amorphous SiCN:H with a hydrogen content of 39 at.% (simulation cell Si₃₆N₂₂C₂₈H₅₄), reaction Si-H + H2O → Si-OH + H2 of one molecule with one Si-H bond, at one 1.49 Å bond picked as typical, with the attacked Si bonded to 1 H, 1 N and 2 C, and the leaving H to 1 Si, at the transition state
functional: r2SCAN+rVV10
remark: the glass is a bond-switching model
ν_imag (rest of the glass frozen): 1018 cm-1
r(Si_attacked–H_leaving): 1.74 Å
Si(attacked)–O(molecule) distance: 1.98 Å
distance of the transferred hydrogen atom from the molecule's oxygen atom: 1.26 Å
H···H separation (leaving atom to transferred atom): 0.97 Å

amorphous indium gallium zinc oxide with an atomic ratio of In:Ga:Zn = 2:1:1, Ga atom (bonded to 5 O at 1.84 to 2.23 Å), defect-free, quenched sample 1
functional: r2SCAN
remark: such values missed their lab check; a learned potential made the glass; the sign means little, as η is near 1
gallium-71 quadrupolar coupling C_Q: -25.6 MHz
EFG tensor asymmetry: 0.90

4H-SiC(11-20) surface covered with nitrided SiO₂, N atom (bonded to 3 Si at 1.76 to 1.79 Å; 1.8 Å from the defect's centre; 0.9 Å into the 4H-SiC from the interface) at a Si dangling bond (backed by two C and one N) (charge 0; spin moment 1 μB; 0.7 Å into the 4H-SiC from the interface) in a stack
functional: r2SCAN ΔSCF on HSE06 geometries
remark: atoms' shifts narrowly missed their lab check; one small model of the interface; the mean of any spin-split line
N 1s core-level shift (CLS) referenced to the same atom in the defect-free cell: -0.03 eV

aqueous cleavage of the Si-F bond of Si(OSiH3)3-F (a cluster model of fluorinated SiO2) by OH⁻, 3 further explicit waters, etchant at 1 mol/L, associative path
functional: ωB97M-V/C-PCM//B3LYP-D4
remark: this method missed its lab check; the change with temperature is unreliable; rough, as its top isn't a saddle
log10 of the Eyring rate constant per bond (s⁻¹) at 80 °C and 1 M etchant: 4.1

wurtzite aluminium nitride (#186), (Mg_Al + B_Al) complex, in its lowest form at each charge
functional: DD-r2SCAN
remark: its two charges lie on unlike sites or axes; not checked against measurements
(0/-) charge transition level above the VBM: 1.92 eV
pressure coefficient of the energy separation from the VBM up to the (0/-1) level: -35 meV/GPa
pressure coefficient of EC − ε(0/-1): 79 meV/GPa

substitutional Ir on the Ni site in amorphous Ni₅₅W₄₅, mean over sites
functional: RPBE on r2SCAN geometries
remark: the same calculation in r2SCAN missed its lab check; a learned potential made the glass; sites were chosen for an easy hop of the host's atom
vacancy-hop activation energy relative to Ni self-diffusion (migration barrier difference minus binding energy): 0.06 eV

methylated amorphous SiO2 (a model of SiOCH), with 2.8 Si-CH3 and 1.4 OH per nm², carrying the product of C-H* + RuO4 → C-(RuO4·H)*, H2 adsorbed, 1.45 nm² cell, gas at 10 Pa
functional: transition-state theory on r2SCAN+rVV10
remark: not checked against measurements; one patch of a glass that a learned potential made; the slab may have a lower form
log10 θeq of the intact molecule at 250 °C, neglecting reactions: -8.1

uncovered W(100) substrate, one impact of a neutral 25 eV He atom, incident along the normal, on a line that passes 1.08 Å from W at the top and 1.44 Å from W 1.5 Å below the top, slab at 0 K, depths below the host's highest atom, negative above it
functional: r2SCAN molecular dynamics
remark: one trajectory, not a mean
kinetic energy of the target slab 0.4 fs into the simulation: 0.00 eV
kinetic energy of the target slab 2.2 fs into the simulation: 0.00 eV
kinetic energy of the target slab 4.1 fs into the simulation: 0.00 eV
kinetic energy of the target slab 6 fs into the simulation: 0.00 eV
kinetic energy of the target slab 8 fs into the simulation: 0.01 eV
kinetic energy of the target slab 10.2 fs into the simulation: 0.16 eV

the gas-phase dissociation SiH2Br2 → SiH2Br + Br
functional: B2GP-PLYP-D3(BJ)//ωB97X-D3(BJ)
remark: not checked against measurements
BDE(0 K): 3.88 eV

gaseous CH3
functional: ωB97X-D3(BJ)
dipole moment μ: 0.00 D

Nb(110) with 0.8 Br/nm² on the terrace, etch step *NbBr + *Br → NbBr2(g) (the Nb is an adatom, and takes Br from the terrace), 1.23 nm² cell
functional: r2SCAN+rVV10
remark: not checked against measurements; the open-shell product is less sure
overall reaction energy to the desorbed products: 5.85 eV
energy of the desorbed gaseous product relative to its adsorbed state: 5.81 eV

the transition state of the gas-phase protolysis Zn(CH3)2 + HI → Zn(CH3)I + CH4, singlet path
functional: ωB97X-D3(BJ)
length of the developing hydrogen–carbon bond: 1.66 Å
Mayer bond order of the incipient H···C bond: 0.20

amorphous InGaZnO4 of low density (5.24 g/cm³), In atom (bonded to 5 O at 2.00 to 2.64 Å), defect-free, quenched sample 3
functional: LAK on r2SCAN geometries
remark: such values missed their lab check, which had only other elements; a learned potential made the glass
¹¹⁵In quadrupolar coupling constant C_Q: 353 MHz

2D In₂S₃ monolayer of the α-In₂Se₃ structure type, at +2% biaxial strain, relaxed from a polar start, fourfold metal below and sixfold above
functional: r2SCAN+rVV10
remark: not checked against measurements
distance from 4-fold coordinated indium to the nearest sulfur atom: 2.39 Å
longest In–S bond length (4-fold coordinated In): 2.53 Å
distance from 6-fold coordinated indium to the nearest sulfur atom: 2.56 Å
longest In–S bond length (6-fold coordinated In): 2.79 Å

gas-phase reaction Mg(OMe)2 → MgH(OMe) + HCHO
functional: transition-state theory on ωB97M-V//PBE0-D3(BJ)
remark: not checked against measurements; the saddle lies below the separated products
log10 of the first-order rate coefficient at the high-pressure limit, in s⁻¹, at 200 °C: -3.6
log10 of the first-order rate coefficient at the high-pressure limit, in s⁻¹, at 300 °C: -0.4
log10 of the first-order rate coefficient at the high-pressure limit, in s⁻¹, at 400 °C: 1.9

BN (boron nitride) (#216), Moᵢ defect
functional: r2SCAN with HSE06 band edges
remark: a lower state may be missing; not converged with the cell's size; such peaks were too low in GaN
emission peak energy for radiative electron capture in charge state +1: 2.89 eV

decomposition of adsorbed CH₃C to adsorbed CH₃ and adsorbed atomic carbon over the Si-terminated (021) surface of C49-phase TiSi₂ (lattice constants a < c < b)
functional: RPBE//rev-vdW-DF2
Ea from the adsorbed reactant: 1.45 eV

Co(acac)2 adsorbed on Al/Co-terminated CoAl(110) precovered with 4.4 C2H5 per nm², 1.6 nm² cell, acac: acetylacetonate
functional: rev-vdW-DF2
longest C-C bond length in the adsorbate: 1.51 Å
length of the Co–O bond in the adsorbed state: 1.84 Å
length of the C–O bond in the adsorbed state: 1.29 Å

gaseous Bi(NMe2)2, name: bis(dimethylamido)bismuth
functional: binary-encounter-Bethe (BEB) theory on Hartree-Fock orbitals with an ωB97M-V threshold
remark: not checked against measurements
maximum total EI cross section: 20.4 Å²
incident electron energy at maximum ionization cross section: 70 eV

F-terminated Si(100)-(2×1), one F per dimer atom, etch step (*Ge)2SiF2 + F2(g) → (*Ge)SiF3 + *GeF (F2 breaking the Si-Ge back bond; once the site has reacted with 1 F2; Ge in place of two of the site's Si neighbours), 1.18 nm² cell
functional: HSE06-D3(BJ)//r2SCAN+rVV10
remark: not checked against measurements
initial-state adsorption energy E_ads (negative values indicate binding): -0.03 eV
product energy with respect to the separated reactants: -6.91 eV

a-Al₂O₃ (7.2 OH/nm²), reaction O-H* + MoCl5 → O-MoCl4* + HCl at a full inhibitor layer of butylsilane (bound by SiH3(nBu) + H* → SiC4H11* + H2; 2.7 per nm²), less one molecule per cell,, 1.11 nm² cell, gas at 10 Pa
functional: transition-state theory on r2SCAN+rVV10
remark: not checked against measurements; one patch of a glass that a learned potential made; the slab has a lower form; with estimated vibrations
Ea(from adsorbed state, 400 °C) in the Arrhenius rate law: 0.93 eV
log10 of the pre-exponential factor for the reaction from the adsorbed state in s⁻¹ at 400 °C: 13.2
decadic logarithm of the rate coefficient in s⁻¹ for reaction out of the adsorbed state at 400 °C: 6.2
log10 of the reverse rate constant in s⁻¹ at 400 °C: 11.2
log10 of the reactive uptake coefficient at 400 °C: -2.9

4H-SiC(0001), with one H on each top Si atom, after replacing 9.2 H per nm² by F, removal of one surface atom as SiF4(g), 0.98 nm² cell
functional: RPBE//r2SCAN+rVV10
remark: not checked against measurements; a rebuilt layer, which a real surface needn't reach; an upper bound; on the hexagonally stacked one of this polytype's two terraces
energy required for removal at the least strongly held site found, any ligands being taken from the surface: 7.55 eV

gas-phase reaction In(allyl)Cl2 → InCl2 + allyl
functional: a collision-limit estimate on PBE0-D3(BJ)
remark: not checked against measurements
common logarithm of an upper bound on the high-pressure-limit rate constant in s⁻¹ at 200 °C: -1.8
common logarithm of an upper bound on the high-pressure-limit rate constant in s⁻¹ at 300 °C: 1.8
common logarithm of an upper bound on the high-pressure-limit rate constant in s⁻¹ at 400 °C: 4.2

the gas-phase dissociative ionization e⁻ + CoHF → CoH + F⁺ + 2 e⁻
functional: CCSD(T)//ωB97X-D3(BJ)
remark: not checked against measurements; spin-contaminated
0 K thermochemical threshold energy: 22.51 eV

pair of neutral As and W atoms in vacuum, lowest electronic state found, relative to the separate atoms
functional: scalar-relativistic LDA
remark: not checked against measurements
interaction energy at a separation of 0.8 Å: 482.7 eV
interaction energy at a separation of 0.9 Å: 293.5 eV

ZrSi (zirconium monosilicide) (#63), Cᵢ defect
functional: PBEsol + defect scattering theory
remark: not checked against measurements
average residual resistivity per at.% over crystal directions, dilute limit: 42.3 μΩ cm per at.%

β-Si3N4 (P63/m), Ge on Si's site next to a vacancy of N, charge -1, on the N site with 3 Si at 1.73 to 1.74 Å, atom: N with 2 Si at 1.69 to 1.70 Å and 1 Ge at 1.89 Å, 1.9 Å from the defect
functional: PBEsol ΔSCF on r2SCAN geometries
remark: such values missed their lab check
nitrogen 1s core-electron binding energy minus its value at the same site in the defect-free lattice: -1.04 eV
N 1s core-level shift with respect to the site-averaged pristine bulk value: -1.32 eV

solid Rh(C6H10)(C5H5) (C6H10 has SMILES C=CCCC=C), molecular crystal, space group Pc, 2 formula units per primitive cell, hypothetical packing copied from the Co analogue, an ordered model of a disordered crystal
functional: rev-vdW-DF2
d_avg(Rh–C): 2.198 Å
minimum intermolecular C–H distance: 2.65 Å
shortest intermolecular hydrogen–hydrogen contact distance: 2.11 Å
shortest intermolecular carbon–carbon contact distance: 3.54 Å
minimum intermolecular Rh–C distance: 3.91 Å

surface reaction CH₃CCH_ads → CH₂CCH_ads + H_ads on TiN(100), N/Ti termination
functional: r2SCAN+rVV10//rev-vdW-DF2
remark: the same calculation in rev-vdW-DF2 missed its lab check
Ea from the adsorbed reactant: 1.08 eV
TS energy vs. gas-phase reactant: 0.31 eV

gas-phase dissociation SnMe2(NH2)⁺ → SnMe(NH2)⁺ + CH3
functional: ωB97M-V//ωB97X-D3(BJ)
remark: not checked against measurements
fragmentation energy at 0 K: 3.06 eV

CH3CH2CH3 adsorbed on Si-terminated ZrSi2(021) (axes c < a < b)
functional: rev-vdW-DF2
remark: this method missed its lab check
E_ads (negative if bound): -0.30 eV
formation energy w.r.t. CH₄(g) + H₂(g): 1.04 eV

gas-phase reaction SnEtCl3 → SnCl3 + Et
functional: a collision-limit estimate on PBE0-D3(BJ)
remark: not checked against measurements
common logarithm of an upper bound on the high-pressure-limit rate constant in s⁻¹ at 200 °C: -9.1
common logarithm of an upper bound on the high-pressure-limit rate constant in s⁻¹ at 300 °C: -4.1
common logarithm of an upper bound on the high-pressure-limit rate constant in s⁻¹ at 400 °C: -0.6